Computed values

We ran PBEsol ΔSCF on r2SCAN+rVV10 geometries on a C atom (in C2H5; bonded to 2 H and C, and to Ga of the surface) of reacted ZnEt2 (split into C2H5Zn (on Ga and O) and C2H5 (on Ga)) on bare (010) face of beta-Ga2O3 (coverage 0.73 per nm²) (remark: not checked against measurements; the surface is metastable, as it has a lower form; other products may be lower) and found that its C 1s CLS relative to C bonded to 2 H, C and Zn in gas-phase DEZ is -0.05 eV.
We ran PBEsol ΔSCF on r2SCAN+rVV10 geometries on a C atom (in C12H14Hf; bonded to 3 H and C; 2.4 Å above the adsorbate-free surface's top heavy atom) of the adsorbed product of the step O-H* + O-Hf(MeCp)2(OMe)* → (O)2Hf(MeCp)2* + MeOH (earlier: Hf(MeCp)2Me(OMe) binds at O-H and loses Me as CH4) on hydroxylated monoclinic HfO2(-111) surface (2.3 terminal OH/nm², 2.3 bridging OH/nm²) (coverage 0.76 per nm²) (remark: not checked against measurements; the product may have lower forms) and found that its core-level C 1s binding-energy shift (relative to C bonded to 3 H and C in gaseous Hf(MeCp)2Me(OMe)) is -0.40 eV.
We ran r2SCAN ΔSCF on r2SCAN+rVV10 geometries on a C atom (in C4H8O; bonded to 2 H and 2 C; one of 2 alike) of reacted butanal (turned into C5H11O (with CH3 from the slab, on Si)) on amorphous SiO2 with 4.1 Si-CH3 per nm² (coverage 0.69 per nm²) (remark: not checked against measurements; one small patch, and a learned potential made the glass; other products may be lower) and found that its core-level C 1s binding-energy shift (relative to C bonded to 2 H and 2 C in gaseous butanal, a mean over 2 such atoms) is -1.61 eV, its initial-state part of the C 1s shift (relative to C bonded to 2 H and 2 C in gaseous butanal, a mean over 2 such atoms) is -0.70 eV and its final-state (screening) part of the C 1s shift (relative to C bonded to 2 H and 2 C in gaseous butanal, a mean over 2 such atoms) is -0.91 eV.
We ran PBEsol ΔSCF on r2SCAN+rVV10 geometries on a C atom (bonded to H and 2 C, and to Ta of the surface; C-C 1.49 Å, C-surface Ta 2.29 Å; one of 2 alike) of intact adsorbed benzene on clean c-TaN(100) with a distorted structure (coverage 0.65 per nm²) (remark: not checked against measurements; the thin slab distorts; the surface is metastable, as it has a lower form; the slab is probably too thin, so it may be 0.4 eV off) and found that its core-level C 1s binding-energy shift (relative to C bonded to H and 2 C in gaseous C6H6, after adding the adsorbate-free surface's work function) is -2.69 eV.
We ran HSE06 ΔSCF on a C atom (bonded to 1 H at 1.09 Å and 3 Si at 1.99 to 2.02 Å; 2.9 Å from the defect's centre; 0.9 Å into the amorphous SiO2 from the interface at the Si face (0001) of 4H-SiC) at interstitial H (charge -1; 0.7 Å into the amorphous SiO2 from the interface at the Si face (0001) of 4H-SiC) in a stack of nitrided SiO2 on the polar faces of 4H-SiC (remark: atoms' shifts narrowly missed their lab check; one small model of the interface; includes this model's interface dipole) and found that its C 1s XPS chemical shift from the mean binding energy in the defect-free 4H-SiC interior is -0.73 eV.
We ran PBEsol ΔSCF on r2SCAN+rVV10 geometries on a C atom (bonded to 3 H and N; one of 2 alike) of intact adsorbed SiH3(NMe2) on clean AlN(10-10) surface (coverage 1.08 per nm²) (remark: not checked against measurements; at best metastable, as a reacted form is lower) and found that its core-level C 1s binding-energy shift (relative to C bonded to 3 H and N in gaseous SiH3(NMe2)) is -1.23 eV.
When a C atom (bonded to 2 C and F) of intact adsorbed hexafluorobutadiene on hydroxylated (-111) face of monoclinic-phase ZrO2 bearing 4.5 bridging OH groups per square nanometer (coverage 0.75 per nm²) is calculated with PBEsol ΔSCF on r2SCAN+rVV10 geometries (remark: not checked against measurements), the C 1s ΔBE relative to C bonded to 2 C and F in the isolated gas-phase C4F6 molecule is -2.38 eV.
We ran RPBE ΔSCF on r2SCAN+rVV10 geometries on a C atom (bonded to 2 O and C) of intact adsorbed acetic acid on uncovered (111) face of palladium (coverage 0.95 per nm²) (remark: not checked against measurements) and found that its C 1s binding energy shift with respect to C bound to 2 O and another C in gaseous AcOH (adsorbate-free surface's work function added) is -2.39 eV.
When a C atom (in C2H6Al; bonded to 3 H and Al; one of 2 alike) of the adsorbed product of the step S-H* + AlMe3 → S-AlMe2* + CH4 on SH/H-terminated Ge(100)-(2×1) (one of each per dimer, all SH on the same side of the dimer row) (coverage 0.78 per nm²) is calculated with r2SCAN ΔSCF on r2SCAN+rVV10 geometries (remark: not checked against measurements; the product may have lower forms), the C 1s CLS (reference: C bonded to 3 H and Al in TMAl gas) is -1.35 eV, the C 1s XPS binding energy shift due to initial-state effects, relative to C attached to 3 H and Al in trimethylaluminum (TMA) vapor is 0.06 eV and the final-state part of the C 1s binding-energy shift vs. C bonded to 3 H and Al in gas-phase TMA is -1.41 eV.
When a C atom (in C8H21N2Si; bonded to 2 H, C and N; one of 4 alike) of reacted SiH2(NEt2)2 (split into C8H21N2Si (on N and Si) and H (on Si)) on bare (0001) face of beta-Si3N4 (coverage 0.67 per nm²) is calculated with PBEsol ΔSCF on r2SCAN+rVV10 geometries (remark: not checked against measurements; the surface is metastable, as it has a lower form; other products may be lower), the C 1s core-level shift (CLS) vs. gas-phase BDEAS C bonded to 2 H, N and C is 0.57 eV.
We ran PBEsol ΔSCF on r2SCAN+rVV10 geometries on a C atom (in C5H2F6O2; bonded to O and 2 C, and to Si of the surface) of reacted hexafluoroacetylacetone (enol) (inserted into a surface Si-Si bond) on Si(100)-(2×1), with one NH2 and one H on each dimer, and every NH2 on the same side of the row (coverage 0.85 per nm²) (remark: not checked against measurements; other products may be lower) and found that its change in carbon 1s binding energy from that of carbon bonded to O and 2 C in gaseous hexafluoroacetylacetone at heavy-atom distances of 1.23, 1.43 and 1.54 Å is -3.33 eV.
When a C atom (bonded to H and 2 C; one of 5 alike) of intact adsorbed aniline on CoSi2(111) without adsorbates, its outer trilayer consisting of one Co plane between two Si planes (coverage 0.91 per nm²) is calculated with RPBE ΔSCF on r2SCAN+rVV10 geometries (remark: not checked against measurements), the core-level C 1s binding-energy shift (relative to C bonded to H and 2 C in gaseous aniline, a mean over 5 such atoms, after adding the adsorbate-free surface's work function) is -0.32 eV.
We ran PBEsol ΔSCF on r2SCAN+rVV10 geometries on a C atom (bonded to 2 H and 2 F) of intact adsorbed CH2F2 on bare α-Al2O3(0001) (coverage 0.73 per nm²) (remark: not checked against measurements; less sure, as electrons probably drifted into a level that the hole pulls down) and found that its C 1s CLS (reference: C bonded to 2 H and 2 F in CH2F2 gas) is -0.82 eV.
When the Cl–Sc complex (Cl_{C}–Sc_{Si}) in 4H-silicon carbide (space group P6_3mc) (4H polytype, charge +2, on the C site with 4 Si at 1.89 Å and the Si site with 4 C at 1.88 to 1.89 Å, atom: C with 3 Si at 1.82 to 1.86 Å and 1 Sc at 2.06 Å, 2.1 Å from the defect) is calculated with HSE06 ΔSCF on r2SCAN geometries (remark: such values missed their lab check), the C 1s core-level shift relative to the same site in the perfect crystal is -0.37 eV and the ΔEB(C 1s) relative to the perfect-crystal C site average is -0.40 eV.
When a C atom (in CHO2; bonded to H and 2 O) of reacted HCOOH (split into CHO2 (on Y) and H (on O)) on bare (111) slab of bixbyite-phase Y2O3 (coverage 0.52 per nm²) is calculated with HSE06 ΔSCF on r2SCAN+rVV10 geometries (remark: not checked against measurements; other products may be lower; less sure, as electrons probably drifted into a level that the hole pulls down), the C 1s core-electron binding energy shift (ΔCEBE) from C attached to H and 2 O in gaseous HCOOH is -2.02 eV.